According to LDA, a Sn_Sb center (6-fold site) in a sheet of Bi2Sb2S3Se3 (1 out of 12) has a M_tot per cell of 0.999 Bohr magnetons and a maximum atom-resolved spin moment of 0.220 Bohr magnetons. According to r2SCAN, Nb4Cr4Sn (Imm2, no. 44) has a DOS within ~0.4 eV of E_F of 0.835 states/eV per atom and an energy of mixing ΔE_mix (reference states: Nb8Sn and Cr8Sn, both in space group I4/mmm) of 60.59 meV per atom. At the vdW-DF-cx level, Pb2ZnSnTe4 (P4/mmm, no. 123) shows a volume per atom of 31 Å^3/atom. At the PET-OMat-S (machine-learned potential) level, La4RuIr (Cmmm) shows a volume per atom of 33 Å^3/atom. At the MACE-MPA-0 (machine-learned potential) level, Y2FeAl4Ga2 (I4/mmm, no. 139) shows a volume per atom of 18 Å^3/atom. According to HSE12, the (110) facet of TiNb (P4/mmm, no. 123) (slab thickness = 14.5 Å) has a work function Φ of 4.8 eV. According to PBEsol, MnCoPt4Ni8 (P-1, no. 2) has an E_form of 0.0 eV/atom. Experiment gives bulk CuI (γ, F-43m) a band gap of 3.1 eV (direct). According to LDA, a 2D form of beta-copper monoiodide (P-3m1, no. 164) (layer number N = 1) has a theoretical energy gap of 1.9 eV. At the PBEsol level, the (001) surface of HfFeGe (I4/mmm) (19.7 Å film) shows a theoretical energy gap of 0.0 eV. According to PBEsol, a neutral B vacancy in GdRu3B2 (P6/mmm) (36-atom cell) has a DOS within ~0.4 eV of E_F of 0.755 states/eV per atom, a spin polarisation of the electronic states near the Fermi level of 4.78 %, a M_tot per cell of 40.72 Bohr magnetons and a maximum atom-resolved spin moment of 7.012 Bohr magnetons. At the HISS level, the (010) surface of RbLiCdS2 (C2/m) (6.3 Å film) shows a theoretical energy gap of 2.5 eV. At the r2SCAN level, a neutral F interstitial in Rb2OsF2Cl4 (C2/m) (36-atom cell, from the pure elements) shows a formation enthalpy of -0.6 eV.